Simulation summary

Within LAK on r2SCAN geometries, an In atom (neighbours O at 2.04, 2.15, 2.22 and 2.35 Å; H at 1.72 Å; nearest metal Ga at 3.29 Å; 1.72 Å from the defect) at interstitial H (charge -1; as H on metal; nearest metals In at 1.7 Å, Zn at 2.7 Å, In at 2.7 Å, Zn at 3.9 Å and Ga at 3.9 Å) in amorphous InGaZnO₄ with a low mass density of 5.53 g cm⁻³ (remark: such values missed their lab check, which had only other elements; a learned potential made the glass; usually not the lowest form at this charge; includes a lasting rearrangement of the glass) is found to have a ¹¹⁵In nuclear quadrupole coupling constant (C_Q) of -477 MHz and a quadrupolar asymmetry parameter ηQ of 0.10.